Simulation summary

thermal ALD, film: WSi2, starting surface: tetragonal WSi2(112), Si-terminated, pulse sequence: WBr5, SiCl4, H2, doses: 10 Pa for 2 s then 100 Pa for 10 s then 100 Pa for 10 s, with 5 s purges
functional: a mean-field microkinetic model on RPBE//rev-vdW-DF2 (worse than guessing on published processes)
remark: this model missed its lab check; growth from the precursor alone may be false; some by-products' volatility is assumed; saturation is unsure, as dense layers rebuild the surface; unlimited, CVD-like growth from an endless supply of gas, off the film's composition
net growth per cycle (GPC) of Si at 400 °C: 0.00 atoms/nm²
net growth per cycle (GPC) of W at 400 °C: 0.96 atoms/nm²

thermal TiSi2 ALD (first pulse: TiBr4, second pulse: SiH2I2, substrate: Si-terminated TiSi2(111), Strukturbericht C54), doses: 10 Pa for 2 s then 100 Pa for 10 s, with 5 s purges
functional: a mean-field microkinetic model on RPBE//rev-vdW-DF2 (worse than guessing on published processes)
remark: this model missed its lab check; saturation is unsure, as dense layers rebuild the surface; no growth of TiSi2; that may be false, as this functional puts deposition too far uphill
net growth per cycle (GPC) of Si at 100 °C: 0.00 atoms/nm²
net growth per cycle (GPC) of Ti at 100 °C: 0.00 atoms/nm²
net growth per cycle (GPC) of Si at 200 °C: 0.00 atoms/nm²
net growth per cycle (GPC) of Ti at 200 °C: 0.00 atoms/nm²

thermal ALD of TaSi2 on Si-terminated TaSi2(10-12) from Ta(CH3O)5, then SiH2Cl2, doses: 10 Pa for 2 s then 100 Pa for 10 s, with 5 s purges
functional: a mean-field microkinetic model on rev-vdW-DF2 (worse than guessing on published processes)
remark: this model missed its lab check; growth from the precursor alone may be false; the model has no sink for the precursor's carbon, so any that stays limits growth; saturation is unsure, as dense layers rebuild the surface; no growth of TaSi2, with solid SiC favoured; that may be false, as this functional puts deposition too far uphill
net growth per cycle (GPC) of Si at 200 °C: 0.00 atoms/nm²
net growth per cycle (GPC) of Ta at 200 °C: 0.00 atoms/nm²

thermal ALD of TiSi on Si-terminated TiSi(210) (axes b < c < a) from TiBr4, then Si2Cl6, then H2, doses: 10 Pa for 2 s then 100 Pa for 10 s then 100 Pa for 10 s, with 5 s purges
functional: a mean-field microkinetic model on optB88-vdW//rev-vdW-DF2 (worse than guessing on published processes)
remark: this model missed its lab check; no growth of TiSi, with solid TiCl3 favoured; that may be false, as this functional puts deposition too far uphill
net growth per cycle (GPC) of Si at 100 °C: 0.00 atoms/nm²
net growth per cycle (GPC) of Ti at 100 °C: 0.00 atoms/nm²